Simulation summary

compound	symmetry	method	magnetization M [Bohr magnetons per atom]
Mg2HgSb2	P3m1	r²SCAN+rVV10	0.00
orthorhombic Ga4Mg9Y5	No. 38	DFT (r2SCAN)	0.00